Within r²SCAN ΔSCF on r²SCAN+rVV10 geometries, a C atom (in C9H23HfN3; bonded to 2 H, N and C; one of 2 alike) of the adsorbed product of the step O-Hf(NEtMe)3* + H → O-Hf(NEtMe)2(NMeCHMe)* + H2 (earlier: Hf(NEtMe)4 binds at O-H and loses NEtMe as HNEtMe) on hydroxylated α-cristobalite SiO₂(101) (single silanols, 4.9 OH/nm²) (coverage 0.61 per nm²) (remark: its lab check passed, but had no case like this; the product may have lower forms) is found to have a C 1s binding energy (referenced to the vacuum level of the adsorbate-free surface, calibrated to one measured line) of 290.50 eV.
Interstitial F in diamond cubic Si [Fd-3m] (charge -1, no free-carrier scattering, 1e20 defects/cm³) was studied in HSE06 (partly with r²SCAN force constants) + T-matrix and Boltzmann transport (remark: the same calculation in r2SCAN missed its lab check on dopants that give free carriers), where its 300 K lattice thermal conductivity with phonon MFPs boundary-limited to 20 nm equals 14.5 W m⁻¹ K⁻¹, its 300 K lattice thermal conductivity with phonon MFPs boundary-limited to 100 nm equals 29.4 W m⁻¹ K⁻¹ and its 300 K lattice thermal conductivity with phonon MFPs boundary-limited to 1000 nm equals 52.2 W m⁻¹ K⁻¹.
Within r²SCAN+rVV10//rev-vdW-DF2, the reaction CCHCCHCH(C)O* → CCHCCCH(C)O* + H* on Ru(10-15) (remark: the same calculation in rev-vdW-DF2 missed its lab check) is found to have a forward activation barrier from the adsorbed reactant of 0.88 eV.
The reaction CH3O3S* + H2 → MeSO3H + H* at a full inhibitor layer of methanesulfonic acid (bound by MeSO3H → CH3SO3* + ½ H2; 6.1 per nm²) on W (110), bare (1.48 nm² cell) was studied in rev-vdW-DF2//r²SCAN+rVV10 (remark: r2SCAN+rVV10 missed its lab check on layers' densities and losses; a higher saddle may lie on the way), where its activation barrier relative to the adsorbed state equals 1.08 eV and its energy of the transition state with respect to the separated reactants equals 1.00 eV.